Computed values

HgLaScCd [F-43m]; PET-OMat-S (machine-learned potential); wavenumber of the lowest-lying optical phonon at the Brillouin zone centre (negative if imaginary) 57.28 cm-1
Zn₃Cd₂In₂S₈ [F222], ε_biax = -3.6% in the (001) plane, all other strains zero; PET-OMat-S+D3(BJ) (machine-learned potential); wavenumber of the lowest-lying optical phonon at the Brillouin zone centre (negative if imaginary) 32.26 cm-1
chalcostibite copper antimony disulfide, [010] axis strained uniaxially by -1.6%; GGA-PBEsol; wavenumber of the lowest-lying optical phonon at the Brillouin zone centre (negative if imaginary) 31.65 cm-1
ScBiOS₂ [Ima2]; r²SCAN; wavenumber of the lowest-lying optical phonon at the Brillouin zone centre (negative if imaginary) -81.43 cm-1; one-third of the trace of the high-frequency dielectric tensor 9.575; long-wavelength index of refraction (isotropic average) 3.094